First-principles data

1. amorphous InGaZnO4 (cooled at 270 K/ps), O atom (bonded to 3 In; 2.93 Å from the defect) at an O vacancy holding two H (charge +2; as one H on metal and a hydroxyl; the missing O was bonded to 1 In, 1 Ga and 2 Zn; nearest metals Ga at 1.8 Å, In at 2.1 Å, Zn at 2.4 Å, Zn at 2.5 Å and In at 3.5 Å): DFT (r2SCAN) (remark: not checked against measurements; a learned potential made the glass; without the cell's charged background, about 0.2 eV higher per unit of positive charge; with the core hole its sign may differ) initial-state O 1s binding energy relative to the average for oxygen in the defect-free film 0.20 eV, O 1s binding energy shift in the initial-state approximation, relative to the same atom without the defect 0.31 eV
2. TiN(111) slab capped by a complete O plane in place of the next N plane, with one O–H bond per three capping O atoms, F atom (bonded to C; one of 6 alike) of intact adsorbed hexafluoroacetylacetone (enol), adsorbed at a surface density of 1.08 × 10¹⁴ per cm²: PBEsol ΔSCF on r²SCAN+rVV10 geometries (remark: its lab check passed, but had no case like this; an idealized termination; a bond of the surface opens) fluorine 1s electron binding energy below the Fermi level after calibration against a single experimental peak 687.84 eV
3. a-HfO$_2$ (6.7 OH/nm²), reaction O-H* + HfCp2Me2 → O-Hf(C5H5)Me2* + CpH (HfCp2Me2 = bis(cyclopentadienyl)dimethylhafnium) at a full inhibitor layer of (dimethylamino)trimethylsilane (bound by SiMe3(NMe2) + H* → SiC3H9* + C2H7N; 2.5 per nm²), 1.19 nm² supercell: rev-vdW-DF2//r²SCAN+rVV10 (remark: not checked against measurements; from a constrained structure, not a true saddle; one patch of a glass that a learned potential made) energy of the transition state with respect to the separated reactants 1.77 eV, activation barrier from the adsorbed state 2.43 eV, inhibitor-induced shift in transition-state energy (inhibited minus uninhibited surface, each at its best site) 1.54 eV
4. amorphous oxide with a metal composition of In:Ga:Zn = 3:1:2, O atom (bonded to 2 In, 1 Ga and 1 Zn; to 2 In and 1 Ga without the defect; 2.58 Å from the defect) at an O vacancy holding one H (charge +1; as H on metal; the missing O was bonded to 2 In, 1 Ga and 1 Zn; nearest metals Zn at 1.8 Å, In at 2.0 Å, In at 2.1 Å, Ga at 2.8 Å and Ga at 3.5 Å): LAK on r²SCAN geometries (remark: such values missed their lab check; a learned potential made the glass) ¹⁷O quadrupolar coupling constant C_Q 2.80 MHz